We ran r2SCAN+rVV10 on the (20-5) face of monoclinic Sb3AsTe6 [P21/m] (remark: may be polar) and found that its surface energy is 0.2 J/m2.
When the (110) surface of Mn9Fe4Ga11 [Cmmm] is calculated with DFT-r2SCAN, the surface energy is 1.3 J/m2.
When the (01-15) face of rhombohedral Y4BSe3 [R-3m] is calculated with DFT-r2SCAN, the surface energy is 0.6 J/m2.
When the (113) face of tetragonal ScMn2Pt9 [P4/mmm] is calculated with DFT-r2SCAN, the surface energy is 1.8 J/m2.
When the (001) face of tetragonal Hf4VN4 [I4/m] is calculated with DFT-r2SCAN, the surface energy is 1.7 J/m2.
We ran DFT-r2SCAN on the (11-1) face of monoclinic BaW2O6 [C2/m] and found that its surface energy is 0.5 J/m2.
When the (021) face of orthorhombic La3AlTe6 [Cmc21] is calculated with DFT-r2SCAN, the surface energy is 0.4 J/m2.
We ran DFT-PBEsol on the (111) face of orthorhombic Ir2Si [Pnma] and found that its surface energy is 2.6 J/m2.
We ran DFT-PBEsol on the (210) face of orthorhombic HfPtSi [Pnma] and found that its surface energy is 2.0 J/m2.
When the (331) face of quaternary Heusler TiFeCoAl (without spin polarization) is calculated with DFT-r2SCAN (remark: may be polar), the surface energy is 3.3 J/m2.
When the (001) face of monoclinic Sr6P3N [P21/c] is calculated with DFT-r2SCAN (remark: may be polar), the surface energy is 0.8 J/m2.
We ran DFT-r2SCAN on the (111) surface of Mg3Bi2 [Ia-3] and found that its surface energy is 0.4 J/m2.
When the (116) surface of NdGaSb2 [I-42d] is calculated with r2SCAN+rVV10, the surface energy is 0.8 J/m2.
We ran DFT-r2SCAN on the (10-10) face of kagome FeSn and found that its surface energy is 1.0 J/m2.
We ran DFT-r2SCAN on the (100) face of cubic MnNb31N32 [Pm-3m] (without spin polarization) (remark: perhaps lowered by a distortion) and found that its surface energy is 1.2 J/m2.
We ran DFT-PBEsol on the (001) surface of tetragonal Mo5Si3 [I4/mcm] and found that its surface energy is 2.6 J/m2.